Relaxed structures from a DFT study of the gas-phase protolysis WO2Cl2 + (CH3)3CNH2 → WO2((CH3)3CNH)Cl + HCl

They can include metastable forms and fragments. Learned potentials proposed many of the starting structures.

A free molecule (4 C, 1 Cl, 10 H, 1 N, 2 O and 1 W atoms, singlet), relaxed in ωB97X-D3(BJ):
19
pbc="F F F"
W -1.342 -0.134 -2.12
C 1.848 0.259 0.677
H 2.081 0.007 1.722
H 2.424 -0.41 0.02
H 2.179 1.296 0.499
C 0.345 0.113 0.417
C -0.092 -1.337 0.645
H 0.102 -1.634 1.686
H -1.172 -1.461 0.465
H 0.462 -2.02 -0.018
C -0.46 1.066 1.308
H -0.161 2.111 1.131
H -0.294 0.836 2.372
H -1.536 0.971 1.096
N 0.1 0.458 -1.004
H 0.658 1.242 -1.321
Cl -0.831 -2.133 -3.099
O -2.752 -0.297 -1.175
O -1.557 1.068 -3.301

The reactants' complex (4 C, 2 Cl, 11 H, 1 N, 2 O and 1 W atoms, singlet), relaxed in ωB97X-D3(BJ):
21
pbc="F F F"
W -1.412 -0.761 -2.023
Cl -2.558 1.287 -2.301
Cl -2.743 -1.665 -3.656
O 0.139 -1.03 -2.66
O -1.693 -1.829 -0.732
C 1.362 -0.944 0.186
H 1.994 -0.655 -0.667
H 0.787 -1.835 -0.098
H 2.018 -1.207 1.029
C 0.441 0.201 0.607
C 1.267 1.408 1.068
H 0.618 2.258 1.336
H 1.862 1.145 1.956
H 1.966 1.736 0.281
C -0.523 -0.235 1.71
H -1.183 0.597 2.009
H 0.049 -0.545 2.597
H -1.144 -1.079 1.382
N -0.382 0.651 -0.575
H 0.218 1.19 -1.198
H -1.082 1.314 -0.252
